Calculated properties

Ga1 Hf2 Mo1 in P4/mmm was studied in DFT (r2SCAN), where its hafnium 5d density of states at the Fermi energy per eV per hafnium atom equals 0.44, its molybdenum 4d density of states at the Fermi energy per eV per molybdenum atom equals 0.73, its gallium 4s density of states at the Fermi energy per eV per gallium atom equals 0.011 and its gallium 4p density of states at the Fermi energy per eV per gallium atom equals 0.30.